Computed values

| compound | theory | remark | result |
|---|---|---|---|
| amorphous In35Sn35Si30 oxide | r2SCAN+rVV10 | a learned potential made the glass | density (d) 5.494 g/cc; Young modulus 103 GPa; ⟨CN_cation⟩ 5.27; mean bond length 2.003 angstrom; per-atom formation energy -2.12 eV per atom |
| amorphous Si94Y6 oxynitride with 48% N | r2SCAN meta-GGA | a learned potential made the glass | DC dielectric constant 6.63 |
| glassy HfO1.769N0.154 | r2SCAN with HSE06's shift | a learned potential made the glass | calculated optical gap E_opt from Tauc extrapolation 4.51 eV; refractive index n at λ = 633 nm 2.166 |
| amorphous Nb36Al34Hf30 oxide | r2SCAN+rVV10 | a learned potential made the glass | density (d) 5.688 g/cc; Young modulus 113 GPa; ⟨CN_cation⟩ 5.55; mean bond length 1.975 angstrom; per-atom formation energy -3.21 eV per atom |
| amorphous Sb19Sn14Ge13Te54 | r2SCAN with HSE06's shift | a learned potential made the glass; this method failed a lab check: Tauc gap, between like materials | calculated optical gap E_opt from Tauc extrapolation 0.430 eV |
| amorphous Si69H22N9 at 2.004 g/cm³ | r2SCAN with HSE06's shift | a learned potential made the glass; this method failed a lab check: refractive index | refractive index n at λ = 633 nm 3.457 |
| glassy Si26As14Te48S12 | r2SCAN meta-GGA | a learned potential made the glass | DC dielectric constant 10.3 |
| amorphous Hf81Sr10Y9 oxide | r2SCAN+rVV10 | a learned potential made the glass | density (d) 8.342 g/cc; Young modulus 124 GPa; ⟨CN_cation⟩ 6.33; mean bond length 2.178 angstrom; per-atom formation energy -3.71 eV per atom |
| glassy (In2O3)0.449(ZnO)0.319(SnO2)0.232 | r2SCAN meta-GGA | a learned potential made the glass | DC dielectric constant 15.0 |
| amorphous Sn38Ga26In20Zn16 oxide | r2SCAN meta-GGA | a learned potential made the glass | DC dielectric constant 15.0 |
| glassy (In2O3)0.282(ZnO)0.282(MgO)0.244(SnO2)0.192 | r2SCAN+rVV10 | a learned potential made the glass | density (d) 6.049 g/cc; Young modulus 113 GPa; ⟨CN_cation⟩ 5.19; mean bond length 2.092 angstrom; per-atom formation energy -1.91 eV per atom |
| glassy In13Ge22Te42Se23 | r2SCAN with HSE06's shift | a learned potential made the glass | refractive index n at λ = 1550 nm 3.823 |
| glassy (ZrO2)0.958(La2O3)0.042 | r2SCAN+rVV10 | a learned potential made the glass | density (d) 5.525 g/cc; Young modulus 133 GPa; ⟨CN_cation⟩ 6.57; mean bond length 2.166 angstrom; per-atom formation energy -3.67 eV per atom |
| amorphous Ge15Te50S35 | r2SCAN with HSE06's shift | a learned potential made the glass; this method failed a lab check: Tauc gap, between like materials | calculated optical gap E_opt from Tauc extrapolation 0.825 eV |
| amorphous Si32Te68 | r2SCAN with HSE06's shift | a learned potential made the glass; this method failed a lab check: Tauc gap, between like materials | calculated optical gap E_opt from Tauc extrapolation 1.19 eV |
| glassy (In2O3)0.587(SnO2)0.333(GeO2)0.079 | r2SCAN with HSE06's shift | a learned potential made the glass | refractive index n at λ = 633 nm 2.119 |
| glassy (HfO2)0.529(TiO2)0.413(Al2O3)0.058 | r2SCAN+rVV10 | a learned potential made the glass | density (d) 6.831 g/cc; Young modulus 137 GPa; ⟨CN_cation⟩ 5.91; mean bond length 2.019 angstrom; per-atom formation energy -3.51 eV per atom |
| amorphous Al43Hf30Si27 oxide | r2SCAN with HSE06's shift | a learned potential made the glass | calculated optical gap E_opt from Tauc extrapolation 5.96 eV; refractive index n at λ = 633 nm 1.761 |
| glassy Ge37Sb24Se39 | r2SCAN with HSE06's shift | a learned potential made the glass; this method failed a lab check: Tauc gap, between like materials | calculated optical gap E_opt from Tauc extrapolation 0.397 eV |
| amorphous Sn53In35Zn12 oxide | r2SCAN with HSE06's shift | a learned potential made the glass | refractive index n at λ = 633 nm 2.111 |
| glassy (HfO2)0.53(SiO2)0.27(MgO)0.2 | r2SCAN+rVV10 | a learned potential made the glass | density (d) 6.587 g/cc; Young modulus 122 GPa; ⟨CN_cation⟩ 5.44; mean bond length 1.998 angstrom; per-atom formation energy -3.39 eV per atom |
| amorphous Hf75Al16Nb9 oxide | r2SCAN meta-GGA | a learned potential made the glass | DC dielectric constant 17.0 |
| amorphous As16Ge7Se77 | r2SCAN meta-GGA | a learned potential made the glass | DC dielectric constant 8.86 |
| glassy Ge40Te8Se52 | r2SCAN+rVV10 | a learned potential made the glass | density (d) 4.641 g/cc; Young modulus 22.5 GPa; mean coordination number 2.79; mean bond length 2.451 angstrom; per-atom formation energy -0.145 eV per atom |